PBEsol run on O diffusion along the (21-31) twin boundary in hcp Ru (remark: the same calculation in r2SCAN missed its lab check) finished: substitutional O energy relative to the most stable O site there = 0.65 eV, interstitial O energy relative to the most stable O site there = 0.00 eV
rev-vdW-DF2 run on O diffusion along the coincidence interface of Mo(110) with two sheets of graphene, coincidence lattice of 16:22 surface meshes, azimuthal rotation 6.2°, graphene strained by -0.1% and -2.6% (remark: the same calculation in r2SCAN missed its lab check; an idealized interface) finished: substitutional O energy relative to the most stable O site there = 0.75 eV, interstitial O energy relative to the most stable O site there = 0.00 eV